We ran hybrid DFT (HSE06) on a neutral vacant cobalt site (next to 4 Co, 4 Ir and 4 Ru) in tetragonal Co$_{3}$IrRu$_{3}$Ta in P$\bar{4}$m2 (32-atom cell) and found that its electronic DOS in a window of about ±0.4 eV centered on the Fermi energy is 0.669 states/eV per atom.

We ran DFT (PBEsol) on the (101) surface of tetragonal Al$_{2}$BaSi$_{2}$ in I4/mmm (8.0 Å film) and found that its electronic DOS in a window of about ±0.2 eV centered on the Fermi energy is 0.309 states/eV per atom.